Within r2SCAN meta-GGA, Hf4Al2CF (P-3m1) is found to have a D(E) averaged from about 0.2 eV below to about 0.2 eV above E_F of 0.442 states/eV per atom.